{"compound": "monoclinic Mo2As2P", "space_group": "Cm, #8", "method": "PBEsol", "N(E) within ~0.4 eV of EF [states/eV per atom]": 0.416, "mixing enthalpy with respect to C2/m Mo2P3 and C2/m Mo2As3 [meV/atom]": 6.601}
{"compound": "trigonal FeZn2Al6", "space_group": "P31m, #157", "system": "cadmium on the zinc site, 1 out of 12", "method": "r2SCAN+SOC", "N(E) within ~0.4 eV of EF [states/eV per atom]": 0.381}
{"compound": "Fe3Al", "space_group": "Fm-3m", "experiment": "ordered moment = 1.46 μB (for Fe, Fe II site, average)", "method": "r2SCAN+rVV10", "N(E) within ~0.4 eV of EF [states/eV per atom]": 0.760, "spin polarization near the Fermi level [%]": -54.87, "maximum spin magnetic moment on a single atom [μ_B]": 2.648}
{"compound": "Sc3Ru2In3", "space_group": "P31m", "system": "neutral In-on-Sc antisite, 24-atom cell", "method": "r2SCAN", "N(E) within ~0.4 eV of EF [states/eV per atom]": 0.639}
{"compound": "tetragonal MgLaSn2", "space_group": "I-42m, #121", "method": "BLYP", "N(E) within ~0.4 eV of EF [states/eV per atom]": 0.334}
{"compound": "trigonal SrPdIn", "space_group": "P31m, #157", "method": "MS-PBEl", "N(E) within ~0.4 eV of EF [states/eV per atom]": 0.535}
{"compound": "Zr2Ti2VC5", "space_group": "R-3m", "system": "P substituting for C (next to 3 Ti and 3 Zr), 1 in 20", "method": "SOGGA", "N(E) within ~0.4 eV of EF [states/eV per atom]": 0.272}
{"compound": "rhombohedral Ti2Al2Hf2C5", "space_group": "R-3m, #166", "system": "neutral missing hafnium atom, 33 atoms per supercell", "method": "r2SCAN+SOC", "remark": "doubtful: the average over energy may be far from the value at the Fermi level itself, and can even change the other way", "N(E) within ~0.4 eV of EF [states/eV per atom]": 0.198}
{"compound": "TiNi2Al5", "space_group": "P2/m", "method": "BEEF-vdW", "N(E) within ~0.4 eV of EF [states/eV per atom]": 0.604}
{"compound": "tetragonal Zr2PbO2", "space_group": "I4/mmm, #139", "system": "hafnium on the zirconium site, x_Hf = 10%", "method": "optB86b-vdW", "N(E) within ~0.4 eV of EF [states/eV per atom]": 0.461}
{"compound": "Ca3PdAg2", "space_group": "P4/mmm", "method": "N12", "N(E) within ~0.4 eV of EF [states/eV per atom]": 0.564}
{"compound": "BaMg2AuAg", "space_group": "I4mm", "system": "Sr substituting for Ba, 1 in 5", "method": "HSEsol", "N(E) within ~0.4 eV of EF [states/eV per atom]": 0.449}
{"compound": "tetragonal TiIrO4", "space_group": "I41md, #109", "method": "PBEsol", "N(E) within ~0.4 eV of EF [states/eV per atom]": 0.429, "arithmetic mean of the Voigt and Reuss shear moduli [GPa]": 85.93, "Young's modulus (Voigt–Reuss–Hill average) [GPa]": 232.2, "elastic tensor component C11 [GPa]": 495.0, "elastic tensor component C12 [GPa]": 50.37, "elastic tensor component C13 [GPa]": 228.1}
{"compound": "D019 Ti3Sn", "system": "copper on the tin site, 1 out of 6", "method": "HSE06", "N(E) within ~0.4 eV of EF [states/eV per atom]": 0.639}
{"compound": "orthorhombic Sr2MgRh4As3", "space_group": "C222, #21", "system": "gold on the rhodium site (site 2 of 3), 1 out of 12", "method": "HSE06", "N(E) within ~0.4 eV of EF [states/eV per atom]": 0.417}
{"compound": "A15 Ta3Au", "system": "bismuth on the tantalum site, 1 out of 24", "method": "PBEsol", "N(E) within ~0.4 eV of EF [states/eV per atom]": 0.973}